{"compound": "HfSeTe", "space_group": "P-6m2, no. 187", "system": "Sb substitutional on Hf (next to 6 Se), doped with 25% antimony and biaxially strained by -0.5% in the (0001) plane", "method": "LDA", "density of electronic states g(E) within roughly 0.4 eV on either side of the Fermi level [states/eV per atom]": 0.575}
{"compound": "Ga4PNAs2", "space_group": "Pm, no. 6", "method": "PBE", "density of electronic states g(E) within roughly 0.4 eV on either side of the Fermi level [states/eV per atom]": 0.121, "mixing enthalpy with respect to R3m Ga2PAs and R3m Ga2NAs [meV atom⁻¹]": 31.53}
{"compound": "TaCrN2", "space_group": "P3m1, no. 156", "method": "SCAN", "density of electronic states g(E) within roughly 0.4 eV on either side of the Fermi level [states/eV per atom]": 0.423, "spin polarization near the Fermi level [%]": 2.94, "largest single-site spin moment (m_max) [μ_B]": 2.176}
{"compound": "Pt5Cu3Al2", "space_group": "C2/m", "system": "Zn substituting for Pt (next to 2 Al, 4 Cu and 6 Pt), 6.67% Zn", "method": "r2SCAN+SOC", "density of electronic states g(E) within roughly 0.4 eV on either side of the Fermi level [states/eV per atom]": 0.457}
{"compound": "fluorite-type CoSi2", "system": "Pt substitutional on Co, 1/8 substitution", "method": "PBEsol", "density of electronic states g(E) within roughly 0.4 eV on either side of the Fermi level [states/eV per atom]": 0.298}
{"compound": "211 MAX phase Ti2AlC", "method": "LDA", "density of electronic states g(E) within roughly 0.4 eV on either side of the Fermi level [states/eV per atom]": 0.398}
{"compound": "Ru", "space_group": "Fm-3m, no. 225", "system": "Zn on a lattice site, 1/27 substitution", "method": "PBE", "density of electronic states g(E) within roughly 0.4 eV on either side of the Fermi level [states/eV per atom]": 0.995}
{"compound": "Co", "space_group": "Fm-3m, no. 225", "system": "Mn on a lattice site, doped with 6.25% manganese", "method": "PW91", "density of electronic states g(E) within roughly 0.4 eV on either side of the Fermi level [states/eV per atom]": 1.294, "spin polarization near the Fermi level [%]": -37.06, "total magnetic moment per cell [μ_B]": 26.35, "largest single-site spin moment (m_max) [μ_B]": 2.608}
{"compound": "TiWGe2Si2", "space_group": "F222, no. 22", "method": "PBEsol", "density of electronic states g(E) within roughly 0.4 eV on either side of the Fermi level [states/eV per atom]": 0.398}
{"compound": "orthorhombic PtSi", "space_group": "Pnma", "system": "Pd substituting for Pt, under -2% of biaxial strain in the (001) plane, 25% Pd", "method": "LDA (VWN)", "density of electronic states g(E) within roughly 0.4 eV on either side of the Fermi level [states/eV per atom]": 0.259}
{"compound": "CSi4", "space_group": "C2/m, no. 12", "system": "neutral Si vacancy (site 2 of 4), simulation box of 30 atoms", "method": "GFN1-xTB (tight binding)", "density of electronic states g(E) within roughly 0.4 eV on either side of the Fermi level [states/eV per atom]": 0.118}
{"compound": "C54-TiSi2", "system": "Ga substitutional on Si, doped with 6.25% gallium", "method": "WC", "density of electronic states g(E) within roughly 0.4 eV on either side of the Fermi level [states/eV per atom]": 0.392}
{"compound": "marcasite FeTe2", "space_group": "Pnnm", "method": "SCAN", "density of electronic states g(E) within roughly 0.4 eV on either side of the Fermi level [states/eV per atom]": 0.122}
{"compound": "Sn3C2Ge", "space_group": "P3m1", "system": "N substituting for C (site 2 of 2), 25% N", "method": "PBE+D3(BJ)", "density of electronic states g(E) within roughly 0.4 eV on either side of the Fermi level [states/eV per atom]": 0.253}
{"compound": "BaAlGe", "space_group": "P-6m2", "system": "neutral H interstitial, 24-atom cell", "method": "PBEsol", "density of electronic states g(E) within roughly 0.4 eV on either side of the Fermi level [states/eV per atom]": 0.440}
{"compound": "CuSe2", "space_group": "Pa-3, no. 205", "system": "neutral Se vacancy, simulation box of 24 atoms", "method": "PBE", "density of electronic states g(E) within roughly 0.4 eV on either side of the Fermi level [states/eV per atom]": 0.569}
{"compound": "C15 HfMo2", "system": "Sc substitutional on Hf, doped with 25% scandium", "method": "SCAN", "density of electronic states g(E) within roughly 0.4 eV on either side of the Fermi level [states/eV per atom]": 0.661}
{"compound": "C15 HfV2", "space_group": "Fd-3m", "system": "W substituting for Hf, 25% W", "method": "PBEsol", "density of electronic states g(E) within roughly 0.4 eV on either side of the Fermi level [states/eV per atom]": 1.566}
{"compound": "Zr2CN", "space_group": "P-6m2, no. 187", "method": "PBEsol", "density of electronic states g(E) within roughly 0.4 eV on either side of the Fermi level [states/eV per atom]": 0.266}
{"compound": "ordered Zr0.5Ti0.5N", "space_group": "P-6m2, no. 187", "system": "Ta substitutional on Zr, doped with 25% tantalum", "method": "TPSS", "density of electronic states g(E) within roughly 0.4 eV on either side of the Fermi level [states/eV per atom]": 0.365}
{"compound": "1T-TiSe2", "space_group": "P-3m1", "system": "S substituting for Se, 1 in 18", "method": "LDA", "density of electronic states g(E) within roughly 0.4 eV on either side of the Fermi level [states/eV per atom]": 0.361}
{"compound": "Sc2Nb2BC", "space_group": "Cm, no. 8", "system": "Hf substitutional on Sc (site 3 of 3), doped with 12.5% hafnium", "method": "LDA", "density of electronic states g(E) within roughly 0.4 eV on either side of the Fermi level [states/eV per atom]": 0.617}
{"compound": "Bi3Se4", "space_group": "R-3m, no. 166", "system": "neutral antisite Bi on the Se sublattice (3-fold site), simulation box of 28 atoms", "method": "PBE+D3(BJ)", "density of electronic states g(E) within roughly 0.4 eV on either side of the Fermi level [states/eV per atom]": 0.278}
{"compound": "HfSnSe4", "space_group": "P2/m, no. 10", "system": "S substitutional on Se (next to 2 Hf and 1 Sn), 1/16 substitution", "method": "rev-vdW-DF2", "density of electronic states g(E) within roughly 0.4 eV on either side of the Fermi level [states/eV per atom]": 0.220}